Calculations on V4B2SnGe (space group P-6m2) with r2SCAN-L yield a cell volume per atom of 13.2 A^3/atom. Calculations on BaSeSO6 (space group R3) (+1.6% biaxial strain in the (0001) plane, other dimensions held) with HSE06+D3 (remark: doubtful: a control may not isolate what it is meant to, or may not be quite as described) yield a calculated band gap of 5.53 eV. Calculations on In4PNSb2 (space group Amm2) with HISS yield a calculated band gap of 0.00 eV. With r²SCAN, we obtain for PdCu4Sb (space group F-43m) (at 8 GPa) (remark: without LO-TO splitting) a top zone-centre optical mode of 363 cm-1. With HSE06, we obtain for TiPtHg (space group P4/nmm) (on the lattice of TiPtAu) a lowest zone-center optical phonon frequency (negative if imaginary) of 48.99 cm-1. Calculations on HfZrO4 (space group Pmmn) (+1.5% shear strain between [010] and [100]) with optB88-vdW yield a calculated band gap of 4.20 eV. With GGA-PBEsol, we obtain for Y4InAl (space group P-6m2) a bulk elastic modulus of 59 GPa. With r²SCAN, we obtain for LiCu2Si (space group Fm-3m) (at 10 GPa) a density of states N(E) averaged over approximately EF ± 0.2 eV of 0.202 states/eV per atom and an average Fermi velocity of 11.37 10⁵ m/s. Calculations on CsBaBr3 (space group Pnma) with GGA-PBEsol yield an electron effective mass of 0.35 m₀. Calculations on Sn5SSe2Te2 (space group R3m) with r²SCAN yield a cell volume per atom of 29.2 A^3/atom. With LDA+U, we obtain for AgCuAl2O4 (space group P-6m2) ((0001) plane strained biaxially by -3.6%, remaining dimensions unchanged) a lowest zone-center optical phonon frequency (negative if imaginary) of 51.43 cm-1, an orientationally averaged electronic relative permittivity εr,∞ of 5.541, an isotropically averaged refractive index n(λ → ∞) of 2.354 and a double refraction (ne − no) of -0.198. With GGA-PBEsol, we obtain for InGaY4N6 (space group Cm) a cell volume per atom of 15.6 A^3/atom.